Simulation summary

Task: estimate the CCSD(T)//ωB97X-D3(BJ) result for the gas-phase dissociative electron attachment e⁻ + GeMe(NH2)3 → Ge(NH2)3⁻ + CH3 (remark: not checked against measurements).
Answer: 0 K thermochemical limit for the reaction 1.84 eV

Task: estimate the hybrid DFT (HSE06) result for the H_i–H_i pair in baddeleyite-type HfO2 (spin state with total moment 0 μB for defect charge 0 and 1 μB for defect charge -1) (remark: one charge is never the lowest (negative U); such values missed their lab check).
Answer: lattice relaxation energy in charge state 0, starting from the relaxed structure of charge state -1 1.54 eV

Task: estimate the TASK on r²SCAN geometries result for gallium-doped silicon (Fd-3m) with a substitutional dopant concentration of 7.7×10²⁰ cm⁻³ (1.56 at.%) (neutral dopants on a regular lattice, r2SCAN cell of the dopant-free crystal, SOC off) (remark: not checked against measurements).
Answer: number of delocalised holes introduced per dopant 1

Q: What does transition-state theory with Eckart tunneling on r²SCAN-D4//ωB97X-D3(BJ) give for the gas-phase ligand-exchange reaction MoO2Br2 + SiH(CH3)3 → MoH(O)2Br + SiBr(CH3)3 (remark: not checked against measurements)?
A: The log10 rate constant (cm3 molecule-1 s-1, 100 °C, high-P limit) is -26.6, the log10 rate constant (cm3 molecule-1 s-1, 200 °C, high-P limit) is -24.2, the log10 rate constant (cm3 molecule-1 s-1, 300 °C, high-P limit) is -22.6 and the log10 rate constant (cm3 molecule-1 s-1, 400 °C, high-P limit) is -21.4.

Task: estimate the ωB97M-V/SMD//B3LYP-D4 result for the Si(GeH3)(OH)2-GeH3 cluster model of SiGe at the first transition state of silicon–germanium bond scission by NH2O⁻ in water (3 further explicit waters, etchant at 1 mol/L, associative path; at this point: Si-O forms and H transfer).
Answer: Wiberg index of the scissile Si–Ge bond to the leaving group 0.90, IAO partial charge of the central Si 1.15 e, IAO charge on the leaving Ge 0.15 e and bond order (Wiberg) of the nascent Si–O bond 0.17

Q: What does LAK on r²SCAN geometries give for an In atom (bonded to 5 O; 3.88 Å from the defect) at an O vacancy holding one H (charge +1; as H on metal; the missing O was bonded to 2 In and 1 Zn; nearest metals In at 2.0 Å, In at 2.2 Å, Zn at 2.6 Å, Ga at 3.4 Å and Ga at 3.6 Å) in amorphous InGaZnO4 (remark: such values missed their lab check, which had only other elements; a learned potential made the glass; includes a lasting rearrangement of the glass)?
A: The ¹¹⁵In quadrupole coupling C_Q (eQV_zz/h) is 194 MHz.

Task: estimate the HSE06 (relaxed in HSE06) result for Cl on O's site in amorphous In-Zn oxide (In:Zn = 1:3) (at an O site originally bonded to Zn at 1.97 Å, Zn at 1.99 Å, Zn at 2.06 Å, In at 2.22 Å, Fermi level at the conduction band minimum, against ½Cl2 and ½O2) (remark: a learned potential made the glass; not checked against measurements; one site in one model).
Answer: formation energy at charge +1 1.16 eV and formation energy at charge -1 4.08 eV

Task: estimate the DFT (r2SCAN) result for Al/Ni-terminated D513 Ni2Al3(10-10) with a flat, clean surface (cut with its top layer 1.16 Å above the next (Al/Ni) layer, primitive surface cell) (remark: not checked against measurements).
Answer: interband reflection probability of electrons 0.31

Q: What does RPBE ΔSCF on r²SCAN+rVV10 geometries give for a C atom (in C4H10AlO; bonded to H, O and 2 C) of reacted AlMe2(OiPr) (split into C4H10AlO (on W) and CH3 (on W)) on adsorbate-free W(110) (adsorbate coverage of 0.88 per nm²) (remark: not checked against measurements; other products may be lower)?
A: The core-level C 1s binding-energy shift (relative to C bonded to H, O and 2 C in gaseous AlMe2(OiPr), after adding the adsorbate-free surface's work function) is -0.55 eV.

Q: What does r²SCAN+rVV10 give for a surface O atom (bonded to H, and to F of the adsorbate; donating an H bond to O; 1.6 Å above the adsorbate-free surface's top heavy atom) beside reacted F2 (split into FHO (with OH from the slab, with no bond to the surface) and F (on Si)) on (0001)-oriented crystalline SiO2 (α-quartz) with 9.7 geminal surface hydroxyls per nm² (adsorbate coverage of 0.70 per nm²) (remark: other products may be lower)?
A: The O-H bond distance is 0.99 Å, the substrate–adsorbate bond distance d(O–F) is 1.44 Å and the donated H-bond length (H···O) is 1.85 Å.

Task: estimate the hybrid DFT (HSE06) result for the Si_Al–Va_O pair in θ-Al2O3 (C2/m, #12) (lowest-energy configuration for each charge state) (remark: not checked against measurements).
Answer: ΔE_f (q = +1, E_F = E_VBM) at a hydrostatic volume change ΔV/V_0 = -1.5% -66 meV, ΔE_f (q = +1, E_F = E_VBM) at a hydrostatic volume change ΔV/V_0 = +1.5% 57 meV, formation enthalpy change of the defect in charge state +1 with -2% equibiaxial strain in the (001) plane, Fermi energy at the valence-band edge -157 meV, formation enthalpy change of the defect in charge state +1 with +2% equibiaxial strain in the (001) plane, Fermi energy at the valence-band edge 107 meV, ΔE_f (q = +1, E_F = E_VBM) at -1% strain under uniaxial stress along [100] 50 meV and ΔE_f (q = +1, E_F = E_VBM) at +1% strain under uniaxial stress along [100] -60 meV

Task: estimate the DFT (r2SCAN) result for the point defect Sn_Ti in tetragonal TiAl3 (I4/mmm, #139).
Answer: Bader charge on Sn -0.94 e, atomic magnetic moment of tin 0.0 μ_B, trace of the relaxation volume tensor 11.9 Å^3 and shortest tin-aluminum distance 2.81 Å